Calculated properties

Within r²SCAN+rVV10, monoclinic C14H10N2O5Zn (No. 13) is found to have a band-gap shift per unit pressure of -99.0 meV/GPa, a computed volume deformation potential of the band gap a_V of 1.68 eV, a computed direct-gap volume deformation potential a_V of 1.28 eV and a bulk modulus of 17.0 GPa.
tetragonal K4Ge9O20 (No. 88) was studied in DFT (r2SCAN), where its band-gap shift per unit pressure equals 75.2 meV/GPa, its computed volume deformation potential of the band gap a_V equals -4.47 eV, its computed direct-gap volume deformation potential a_V equals -4.59 eV and its bulk modulus equals 59.4 GPa.
Within DFT (r2SCAN), monoclinic CuAu2F8 (No. 14) is found to have a band-gap shift per unit pressure of -12.7 meV/GPa, a computed volume deformation potential of the band gap a_V of 0.31 eV, a computed direct-gap volume deformation potential a_V of 0.42 eV, a volume dependence of the magnetic moment, ∂ln m/∂ln V of 0.01 and a bulk modulus of 24.2 GPa.
C11H10BrN3O (P-1) was studied in r²SCAN+rVV10, where its band-gap shift per unit pressure equals -144 meV/GPa, its computed volume deformation potential of the band gap a_V equals 1.78 eV, its computed direct-gap volume deformation potential a_V equals 1.82 eV and its bulk modulus equals 12.4 GPa.
tetragonal BaSrTiO4 (No. 107) was studied in DFT (r2SCAN), where its band-gap shift per unit pressure equals 6.4 meV/GPa, its computed volume deformation potential of the band gap a_V equals -0.78 eV, its computed direct-gap volume deformation potential a_V equals -0.83 eV and its bulk modulus equals 122 GPa.
rhombohedral HfZrRh2Sb2 (No. 160) was studied in DFT (r2SCAN), where its band-gap shift per unit pressure equals 9.6 meV/GPa, its computed volume deformation potential of the band gap a_V equals -1.46 eV, its computed direct-gap volume deformation potential a_V equals -0.94 eV and its bulk modulus equals 151 GPa.
monoclinic V5O12 (No. 5) was studied in r²SCAN+U, where its band-gap shift per unit pressure equals 1.6 meV/GPa, its computed volume deformation potential of the band gap a_V equals -0.15 eV, its computed direct-gap volume deformation potential a_V equals -0.17 eV, its volume dependence of the magnetic moment, ∂ln m/∂ln V equals 1.15 and its bulk modulus equals 89.6 GPa.
triclinic MoN2F4 (No. 2) was studied in r²SCAN+U+rVV10, where its band-gap shift per unit pressure equals 16.1 meV/GPa, its computed volume deformation potential of the band gap a_V equals -0.18 eV, its computed direct-gap volume deformation potential a_V equals -0.15 eV, its volume dependence of the magnetic moment, ∂ln m/∂ln V equals 0.03 and its bulk modulus equals 11.4 GPa.
AlCrO3 (R-3) was studied in r²SCAN+U, where its band-gap shift per unit pressure equals 10.0 meV/GPa, its computed volume deformation potential of the band gap a_V equals -2.45 eV, its computed direct-gap volume deformation potential a_V equals -2.55 eV, its volume dependence of the magnetic moment, ∂ln m/∂ln V equals 0.24 and its bulk modulus equals 245 GPa.
monoclinic MgSnAsP (No. 9) was studied in r²SCAN+rVV10, where its band-gap shift per unit pressure equals 86.0 meV/GPa, its computed volume deformation potential of the band gap a_V equals -5.12 eV, its computed direct-gap volume deformation potential a_V equals -5.12 eV and its bulk modulus equals 59.5 GPa.
monoclinic SrSn2Br6·5H2O (No. 15) was studied in r²SCAN+rVV10, where its band-gap shift per unit pressure equals -68.8 meV/GPa, its computed volume deformation potential of the band gap a_V equals 1.30 eV, its computed direct-gap volume deformation potential a_V equals 0.78 eV and its bulk modulus equals 18.8 GPa.
orthorhombic Sr4CrTaO8 (No. 65) was studied in r²SCAN+U, where its band-gap shift per unit pressure equals -5.1 meV/GPa, its computed volume deformation potential of the band gap a_V equals 0.70 eV, its computed direct-gap volume deformation potential a_V equals 0.65 eV, its volume dependence of the magnetic moment, ∂ln m/∂ln V equals 0.17 and its bulk modulus equals 137 GPa.